Computed values

r2SCAN + transition-state theory with a kT/h prefactor run on a C dangling bond (backed by three C, a C on a Si site of the top layer) near the interface of SiO2 on the polar faces of 4H-SiC (model 4), 0.9 Å into the 4H-SiC from interface 1, the Si face, (0001), of 4H-SiC against SiO2, total charge 0, reaction: C• + HF → C-F + H (remark: one path at one site in one model; not checked against measurements) finished: log10 of the zero-point-corrected forward rate per second (at 125 °C) = -15.6, log10 of the zero-point-corrected forward rate per second (at 400 °C) = -3.7, log10 of the zero-point-corrected reverse rate per second (at 125 °C) = 3.1, log10 of the zero-point-corrected reverse rate per second (at 400 °C) = 7.3